Q: What does optB88-vdW give for Zn2AuAg3Mg2Sr2 in C2, No. 5?
A: The near-Fermi-level density of states (DOS, window half-width ≈ 0.4 eV) is 0.478 states/eV per atom.

Task: estimate the r2SCAN+SOC result for neutral interstitial C in GaY6As2Se3 in C2/m, No. 12 (cell size N_atoms = 36).
Answer: near-Fermi-level density of states (DOS, window half-width ≈ 0.4 eV) 0.252 states/eV per atom

Task: estimate the HSE06 result for Pb incorporated on the Al sublattice (5-fold site) in Al3Ag2La2 in C2/m, No. 12 (1 in every 12 substituted).
Answer: near-Fermi-level density of states (DOS, window half-width ≈ 0.4 eV) 0.484 states/eV per atom

Task: estimate the r2SCAN result for Al6AuLa2Ge4 in R-3m, No. 166.
Answer: near-Fermi-level density of states (DOS, window half-width ≈ 0.4 eV) 0.266 states/eV per atom

Task: estimate the HSE06+D3(BJ) result for Zr3VSe8 in R-3m (remark: doubtful: the run may have ended in a false, metastable or unconverged electronic or spin state).
Answer: near-Fermi-level density of states (DOS, window half-width ≈ 0.4 eV) 0.271 states/eV per atom, spin polarization near the Fermi level 38.29 % and largest on-site spin moment 1.835 μ_B

Task: estimate the SG4 result for Zn11Ca3 in Immm, No. 71.
Answer: near-Fermi-level density of states (DOS, window half-width ≈ 0.4 eV) 0.379 states/eV per atom

Q: What does PBEsol give for Cs incorporated on the Ba sublattice in barium disilicide in P6/mmm, No. 191 (1 in every 12 substituted)?
A: The near-Fermi-level density of states (DOS, window half-width ≈ 0.4 eV) is 0.530 states/eV per atom.

Q: What does LDA give for Pb substituting for Ga (5-fold site) in PuGa6 in P4/nbm (1 in 24) (remark: not the ground state)?
A: The near-Fermi-level density of states (DOS, window half-width ≈ 0.4 eV) is 1.199 states/eV per atom, the spin polarization near the Fermi level is 76.21 %, the net spin magnetisation per cell is 21.78 μ_B and the largest on-site spin moment is 4.998 μ_B.

Q: What does PBEsol give for Pb incorporated on the Nb sublattice (site 1 of 3) in Nb3Zr3C2N4 in P4mm, No. 99 (1 in every 12 substituted)?
A: The near-Fermi-level density of states (DOS, window half-width ≈ 0.4 eV) is 0.337 states/eV per atom.

Q: What does optB88-vdW give for Mg substituting for Sn in IrSn2 in Fm-3m (1 in 16)?
A: The near-Fermi-level density of states (DOS, window half-width ≈ 0.4 eV) is 0.473 states/eV per atom.

Q: What does r2SCAN give for Al2C in P63/mmc?
A: The near-Fermi-level density of states (DOS, window half-width ≈ 0.4 eV) is 0.043 states/eV per atom.

Q: What does BEEF-vdW give for Cl incorporated on the Se sublattice (site 5 of 7) in Ta2Hf2Se7Te in Pm, No. 6 (1 in every 14 substituted)?
A: The near-Fermi-level density of states (DOS, window half-width ≈ 0.4 eV) is 0.445 states/eV per atom.

Q: What does HSE06 give for Ti3Fe4P4 in Immm?
A: The near-Fermi-level density of states (DOS, window half-width ≈ 0.4 eV) is 0.335 states/eV per atom.

Task: estimate the HSE06 result for a neutral missing Th atom in AlPtTh in P31m, No. 157 (cell size N_atoms = 54).
Answer: near-Fermi-level density of states (DOS, window half-width ≈ 0.4 eV) 0.401 states/eV per atom

Q: What does rMS-RPBEl give for Sc2TeSe in P4/mmm?
A: The near-Fermi-level density of states (DOS, window half-width ≈ 0.4 eV) is 0.723 states/eV per atom and the enthalpy of mixing ΔH_mix from the Fm-3m end members ScSe and ScTe is 57.49 meV/atom.

Q: What does r2SCAN+D3(BJ)-ATM give for N incorporated on the O sublattice (next to 6 Cd) in HgCd4O5 in C2/m, No. 12 (1 in every 15 substituted)?
A: The near-Fermi-level density of states (DOS, window half-width ≈ 0.4 eV) is 0.296 states/eV per atom.